Calculated properties

At the LAK level, tetragonal BaO$_{2}$ in I4/mmm (sheared by +3.6% between the [001] and [100] axes) shows a directionally averaged hole effective mass (harmonic mean) of 2.941 m_e, an elastic strain energy of 2.137 meV atom⁻¹ and a shear stress σ$_{s}$ of 1.109 GPa.

According to MS2, a 2D sheet of PtZrS$_{2}$Se$_{2}$ has a directionally averaged hole effective mass (harmonic mean) of 0.630 m_e.

According to PBEsol, MgCdSn2O6 in R3 (+4.5% uniaxial strain along [0001]) has a directionally averaged hole effective mass (harmonic mean) of 2.096 m_e, an elastic strain energy of 11.08 meV atom⁻¹ and a uniaxial stress σ (positive in tension) of 6.785 GPa.

At the WC level, CsCl-type TlBr shows a directionally averaged hole effective mass (harmonic mean) of 0.307 m_e. Experiment gives it a hole mass of 0.7 m_e (cubic, polaron).

At the PBEsol level, GeZrSi2O8 in I-4 (remark: doubtful) shows a directionally averaged hole effective mass (harmonic mean) of 1.266 m_e.

According to PBE, W$_{2}$GaCuO$_{8}$ in P2 ((010) in-plane biaxial strain of +0.5%) (remark: doubtful) has a directionally averaged hole effective mass (harmonic mean) of 3.371 m_e.

At the PBEsol level, HfTiO4 in Pc shows a directionally averaged hole effective mass (harmonic mean) of 1.152 m_e.

According to BLYP+D3(BJ), ordered SnS$_{1.5}$Se$_{0.5}$ in Cm ((100) in-plane biaxial strain of +2.4%) has a directionally averaged hole effective mass (harmonic mean) of 0.614 m_e.

At the SCAN level, Mg4S3Te in Pm (+1.5% uniaxial strain along [010]) shows a directionally averaged hole effective mass (harmonic mean) of 0.722 m_e.

According to PBEsol, WSnO4 in Pnna (+2.4% biaxial strain in the (010) plane, other dimensions held) (remark: doubtful) has a directionally averaged hole effective mass (harmonic mean) of 2.840 m_e.

According to BLYP, tetragonal perovskite TaNaO$_{3}$ (remark: doubtful) has a directionally averaged hole effective mass (harmonic mean) of 1.666 m_e.

According to LDA, Sb$_{3}$AsSe$_{3}$ in R3m (ε_[1$\bar{1}$00] = +2.4%, uniaxial) (remark: doubtful) has a directionally averaged hole effective mass (harmonic mean) of 0.729 m_e.

At the PBE level, Ti$_{2}$ZrHfO$_{8}$ in Cm (sheared by +1.12% between the [010] and [100] axes) (remark: doubtful) shows a directionally averaged hole effective mass (harmonic mean) of 4.756 m_e.

According to PBEsol, Pb$_{3}$Si$_{3}$N$_{8}$ in R3 (remark: doubtful: the gap is so narrow that the bands may be inverted) has a directionally averaged hole effective mass (harmonic mean) of 1.305 m_e.

At the r2SCAN level, Li8HfO6 in R-3 (+3.6% biaxial strain in the (0001) plane, other dimensions held) shows a directionally averaged hole effective mass (harmonic mean) of 1.327 m_e.

At the PBEsol level, CdZn4S5 in R3m shows a directionally averaged hole effective mass (harmonic mean) of 0.507 m_e, a polycrystalline shear modulus in the Voigt-Reuss-Hill approximation of 27.71 GPa, a polycrystalline Young's modulus (Hill) of 75.20 GPa, an elastic stiffness constant C$_{11}$ of 122.6 GPa and an elastic stiffness constant C$_{12}$ of 70.42 GPa.

At the LDA level, Mg3GeO4 in Cmmm (remark: doubtful) shows a directionally averaged hole effective mass (harmonic mean) of 1.180 m_e.

At the PBEsol level, Na$_{4}$H$_{3}$F in Pm$\bar{3}$m (ε_[110] = -1%, uniaxial) (remark: doubtful) shows a directionally averaged hole effective mass (harmonic mean) of 1.402 m_e.

At the r2SCAN level, MoSeTe in P6$_{3}$mc shows a directionally averaged hole effective mass (harmonic mean) of 1.016 m_e.

At the LAK level, InGa6AlN8 in Cm (+1.5% uniaxial strain along [100]) shows a directionally averaged hole effective mass (harmonic mean) of 0.662 m_e.

According to PBEsol, PbCsBrCl$_{2}$ perovskite in P4/mmm has a directionally averaged hole effective mass (harmonic mean) of 0.160 m_e, a polycrystalline shear modulus in the Voigt-Reuss-Hill approximation of 9.68 GPa, a polycrystalline Young's modulus (Hill) of 25.59 GPa, an elastic stiffness constant C$_{11}$ of 58.10 GPa and an elastic stiffness constant C$_{12}$ of 8.52 GPa.

According to PBEsol, Cs2PbSnBr5Cl in Amm2 has a directionally averaged hole effective mass (harmonic mean) of 0.086 m_e.

According to PBEsol, AlGa$_{4}$PAs$_{4}$ in Cm (+2.25% biaxial strain in (001), no Poisson relaxation) has a directionally averaged hole effective mass (harmonic mean) of 0.099 m_e, an elastic strain energy of 11.51 meV atom⁻¹ and a half-trace of the in-plane stress tensor (compression negative) of 3.516 GPa.

At the r2SCAN level, Te$_{2}$V$_{2}$O$_{9}$ in Fdd2 ((001) in-plane biaxial strain of -1.5%) (remark: doubtful) shows a directionally averaged hole effective mass (harmonic mean) of 2.698 m_e.

According to LDA, AlGaO$_{3}$ in Pmn2$_{1}$ ((001) in-plane biaxial strain of -0.5%) (remark: doubtful) has a directionally averaged hole effective mass (harmonic mean) of 2.331 m_e.

According to mBJ, ZnGeTi$_{2}$O$_{6}$ in R3 ((0001) in-plane biaxial strain of -2%) has a directionally averaged hole effective mass (harmonic mean) of 2.303 m_e.

At the GFN1-xTB (tight binding) level, ordered MoS$_{1.5}$Se$_{0.5}$ in P3m1 (remark: doubtful: it relaxed to a cell whose proportions differ from the given one's by over 8%) shows a directionally averaged hole effective mass (harmonic mean) of 1.216 m_e.

At the r2SCAN level, TiSi3O8 in P3m1 (+1.5% biaxial strain in the (10-10) plane) shows a directionally averaged hole effective mass (harmonic mean) of 1.466 m_e, an elastic strain energy of 4.840 meV atom⁻¹ and a half-trace of the in-plane stress tensor (compression negative) of 2.942 GPa.

According to r2SCAN, B$_{6}$P$_{5}$N in Cm (sheared by +3% between the [100] and [010] axes) has a directionally averaged hole effective mass (harmonic mean) of 0.303 m_e, an elastic strain energy of 5.816 meV atom⁻¹ and a shear stress σ$_{s}$ of 5.864 GPa.

At the PBE level, Al$_{2}$GaIn$_{4}$P$_{7}$ in R3m (ε_[0001] = -2%, uniaxial) shows a directionally averaged hole effective mass (harmonic mean) of 0.239 m_e.

At the revPBE level, LaOI in P4/nmm shows a directionally averaged hole effective mass (harmonic mean) of 0.685 m_e.

At the LAK level, Al$_{2}$ScYN$_{4}$ in Pmm2 ((100) in-plane biaxial strain of -0.75%) shows a directionally averaged hole effective mass (harmonic mean) of 0.445 m_e.